Computed values

r²SCAN+rVV10 run on slab model of the antipolar orthorhombic Pbca HfO₂ (100) surface (free-standing, 6 cation layers), indices for (a, b, c) = (10.0, 5.2, 5.0) Å, 1 NH₃(ads) per 26 Å² on each side (remark: not checked against measurements; the bare film is only metastable; sensitive to the arrangement of H) finished: change in ionisation energy from the bare film (from the bulk band edge, mean of both faces) = -2.15 eV